DFT results

Calculations on a Pd substitutional on B in zincblende BN with DD-RSH-CAM yield a nearest-neighbour Pd–N distance, charge state -1 of 1.90 Å, a palladium displacement from the lattice site in the -1 charge state of 0.10 Å, a nearest-neighbour Pd–N distance, charge state -2 of 1.92 Å, a palladium displacement from the lattice site in the -2 charge state of 0.03 Å, a nearest-neighbour Pd–N distance, charge state -3 of 1.94 Å and a palladium displacement from the lattice site in the -3 charge state of 0.02 Å.